First-principles data

LDA predicts that germanium carbide (P6$_{3}$/mmc, no. 194) (-3.6% uniaxial deformation along [0001], cell otherwise fixed) has an energy relative to the unstrained cell of 3.485 meV/atom and a uniaxial stress, positive in tension of -1.388 GPa.
vdW-DF-cx gives Sn$_{2}$GeSe$_{3}$ (C2/m, no. 12) (chemically ordered, C2/m) (remark: doubtful: it includes the strain energy of another functional's geometry) an energy relative to the Immm order of -1.326 meV/atom.
LDA gives AgAlSiTe$_{4}$ (I$\bar{4}$, no. 82) (+2.4% uniaxial deformation along [001], cell otherwise fixed) (remark: doubtful) a hole mass (harmonic mean over directions) of 0.297 m_e.
mBEEF gives LaAlTa$_{2}$O$_{8}$ (I$\bar{4}$, no. 82) a hole mass (harmonic mean over directions) of 1.649 m_e.
PBEsol0 predicts that Hf$_{2}$PtSe$_{6}$ (R$\bar{3}$, no. 148) has a theoretical band gap of 1.9 eV.
SCAN predicts that Cu$_{2}$ZnO$_{3}$ (P$\bar{3}$m1, no. 164) (remark: doubtful: it includes the strain energy of another functional's geometry) has a formation energy of -0.9 eV per atom.
PET-OMat-S (machine-learned potential) gives ordered GaTe$_{0.5}$S$_{0.5}$ (P4/mmm, no. 123) a volume of 23 Å³ per atom.
PBE0@PBE predicts that Cd$_{3}$Bi$_{2}$S$_{2}$Cl$_{8}$ (C2/m, no. 12) has a theoretical smallest direct gap of 4.474 eV.
PET-OMat-S (machine-learned potential) predicts that ScPdGa (P$\bar{6}$2m, no. 189) has a formation energy of -0.9 eV per atom.
HSE06 gives Cu$_{3}$AsS$_{4}$ (Pc, no. 7) (remark: doubtful: it includes the strain energy of another functional's geometry) an energy relative to the I-42m order of 156.1 meV/atom.
BEEF-vdW predicts that Ti$_{7}$Ni (Im$\bar{3}$m, no. 229) has a density of states within about 0.2 eV of the Fermi level of 2.090 states/eV per atom, a shear modulus (Hill average) of 25.69 GPa, a Young's modulus (Hill average) of 71.71 GPa, an elastic constant C11 of 129.4 GPa, an elastic constant C12 of 107.0 GPa and an elastic constant C44 of 44.37 GPa.
PET-OMat-S (machine-learned potential) predicts that Ti$_{2}$CoPt$_{2}$CuAl$_{2}$ (P$\bar{4}$m2, no. 115) (remark: not the ground state) has an elastic constant C44 of 81.99 GPa, a Poisson's ratio (Hill average) of 0.414, a longitudinal speed of sound in a polycrystal of 4.635 km/s, a transverse speed of sound in a polycrystal of 1.778 km/s and an elastic Debye temperature of 246.9 K.
PBEsol predicts that VTaMoMn (P4$_{2}$/mmc, no. 131) has a formation energy of -0.1 eV per atom.
PBEsol predicts that Mg$_{2}$AlBiO$_{6}$ (R3, no. 146) (under biaxial strain of +0.8% in the (0001) plane) has a theoretical band gap of 1.5 eV.
PBEsol predicts that Ti2Mn2Co2GaAl (P-4m2) has a theoretical band gap of 0.0 eV.
HSE06 gives Fr$_{2}$CuCl$_{5}$ (P4/mmm, no. 123) ((001) biaxial strain, ε$_{∥}$ = +1.5%, ε$_{⊥}$ = 0) (remark: doubtful: the k-mesh, or the interpolation on it, may be too coarse) a magnetic moment of 0.2 μB per atom.